{"formula": "Y2MnC4", "sg": "Ibam, No. 72", "xc": "GGA-PBE", "a-axis length [Å]": 7.561, "cell parameter along the b axis [Å]": 9.598, "c [Å]": 5.046}
{"formula": "2H-tin disulfide", "case": "+3% biaxial strain in the (0001) plane", "xc": "PBE+D3(BJ)", "a-axis length [Å]": 3.778, "c [Å]": 5.622, "density [g cm⁻³]": 4.369, "mean nearest-neighbor separation [Å]": 2.613, "shortest S–neighbor distance in the first coordination shell [Å]": 2.613, "longest S–neighbour distance in the first coordination sphere [Å]": 2.613, "measured": "unstrained SnS2 (CdI2 type, P-3m1): a = 3.646, c = 5.88 Å; unstrained SnS2 (hexagonal, P-3m1): density 4.5 g/cm³"}
{"formula": "ceria (CeO2)", "xc": "GGA-PBEsol", "a-axis length [Å]": 5.398, "density [g cm⁻³]": 7.269, "mean nearest-neighbor separation [Å]": 2.337, "shortest interatomic distance involving Ce [Å]": 2.337, "measured": "a = 5.41 Å (fluorite, X-ray diffraction), density 7.3 g/cm³ (approximate)"}
{"formula": "InAlO3", "sg": "R3", "xc": "GGA-PBEsol", "a-axis length [Å]": 5.254, "c [Å]": 13.63, "density [g cm⁻³]": 5.803, "mean nearest-neighbor separation [Å]": 1.956, "shortest O–neighbor distance in the first coordination shell [Å]": 1.902, "longest O–neighbour distance in the first coordination sphere [Å]": 2.180}